DFT results

A nearest-neighbor S_C–O_C pair in cubic diamond (C) (energetically preferred configuration in each charge state) was studied in DD-r2SCAN, where its lowest principal value of the elastic dipole (positive if it expands the crystal) (charge +2, Fermi level at the valence band top) equals 20.1 eV, its middle principal value of the elastic dipole (positive if it expands the crystal) (charge +2, Fermi level at the valence band top) equals 20.1 eV and its highest principal value of the elastic dipole (positive if it expands the crystal) (charge +2, Fermi level at the valence band top) equals 49.5 eV.

Al on Si's site next to Te on Si's site in diamond cubic Si in Fd-3m (in its lowest form at each charge) was studied in r2SCAN, where its lowest principal value of the elastic dipole (positive if it expands the crystal) (charge +1, Fermi level at the valence band top) equals 9.8 eV, its middle principal value of the elastic dipole (positive if it expands the crystal) (charge +1, Fermi level at the valence band top) equals 11.3 eV and its highest principal value of the elastic dipole (positive if it expands the crystal) (charge +1, Fermi level at the valence band top) equals 11.3 eV.

Within HSE06, Ca on Ga's site next to F on N's site in wurtzite GaN in P63mc (in its lowest form at each charge) (remark: not checked against measurements) is found to have a lowest principal value of the elastic dipole (positive if it expands the crystal) (charge -1, Fermi level at the valence band top) of 11.3 eV, a middle principal value of the elastic dipole (positive if it expands the crystal) (charge -1, Fermi level at the valence band top) of 17.2 eV and a highest principal value of the elastic dipole (positive if it expands the crystal) (charge -1, Fermi level at the valence band top) of 25.1 eV.

A pair made of a vanadium-for-Si substitution and an As-for-Si substitution in 4H-SiC (energetically preferred configuration in each charge state) was studied in HSE06 (remark: not checked against measurements), where its lowest principal value of the elastic dipole (positive if it expands the crystal) (charge 0) equals 9.1 eV, its middle principal value of the elastic dipole (positive if it expands the crystal) (charge 0) equals 12.4 eV and its highest principal value of the elastic dipole (positive if it expands the crystal) (charge 0) equals 12.7 eV.

A nearest-neighbor Ca_Al–C_Al pair in corundum (Al2O3) (energetically preferred configuration in each charge state) was studied in DD-r2SCAN (remark: the supercell may bias an open shell's anisotropy; not checked against measurements), where its lowest principal value of the elastic dipole (positive if it expands the crystal) (charge -1, Fermi level at the valence band top) equals 10.5 eV, its middle principal value of the elastic dipole (positive if it expands the crystal) (charge -1, Fermi level at the valence band top) equals 25.3 eV and its highest principal value of the elastic dipole (positive if it expands the crystal) (charge -1, Fermi level at the valence band top) equals 39.6 eV.

Within HSE06, a nearest-neighbor Ti_Hf–Mg_Hf pair in HfO2 in Pca2_1 (energetically preferred configuration in each charge state) (remark: not checked against measurements) is found to have a lowest principal value of the elastic dipole (positive if it expands the crystal) (charge -2, Fermi level at the valence band top) of -3.6 eV, a middle principal value of the elastic dipole (positive if it expands the crystal) (charge -2, Fermi level at the valence band top) of -0.3 eV and a highest principal value of the elastic dipole (positive if it expands the crystal) (charge -2, Fermi level at the valence band top) of 1.2 eV.

Within DD-r2SCAN, a nearest-neighbor Cu_i–Ga_Si pair in α-quartz SiO2 in P3_221 (energetically preferred configuration in each charge state) (remark: the supercell may bias an open shell's anisotropy; not checked against measurements) is found to have a lowest principal value of the elastic dipole (positive if it expands the crystal) (charge +1, Fermi level at the valence band top) of -0.9 eV, a middle principal value of the elastic dipole (positive if it expands the crystal) (charge +1, Fermi level at the valence band top) of 1.9 eV and a highest principal value of the elastic dipole (positive if it expands the crystal) (charge +1, Fermi level at the valence band top) of 8.8 eV.

A nearest-neighbor N_i–Hf_Al pair in w-AlN (energetically preferred configuration in each charge state) was studied in HSE06 (remark: not checked against measurements), where its lowest principal value of the elastic dipole (positive if it expands the crystal) (charge +1, Fermi level at the valence band top) equals 19.6 eV, its middle principal value of the elastic dipole (positive if it expands the crystal) (charge +1, Fermi level at the valence band top) equals 20.9 eV and its highest principal value of the elastic dipole (positive if it expands the crystal) (charge +1, Fermi level at the valence band top) equals 29.2 eV.

A nearest-neighbor Y_Zr–P_Si pair in ZrSiO4 in I4_1/amd (energetically preferred configuration in each charge state) was studied in DD-r2SCAN (remark: not checked against measurements), where its lowest principal value of the elastic dipole (positive if it expands the crystal) (charge 0) equals 5.2 eV, its middle principal value of the elastic dipole (positive if it expands the crystal) (charge 0) equals 10.2 eV and its highest principal value of the elastic dipole (positive if it expands the crystal) (charge 0) equals 10.2 eV.

Within DD-r2SCAN, a nearest-neighbor Zn_Sn–N_O pair in rutile SnO2 in P4_2/mnm (energetically preferred configuration in each charge state) (remark: not checked against measurements) is found to have a lowest principal value of the elastic dipole (positive if it expands the crystal) (charge +3, Fermi level at the valence band top) of 1.2 eV, a middle principal value of the elastic dipole (positive if it expands the crystal) (charge +3, Fermi level at the valence band top) of 11.8 eV and a highest principal value of the elastic dipole (positive if it expands the crystal) (charge +3, Fermi level at the valence band top) of 19.1 eV.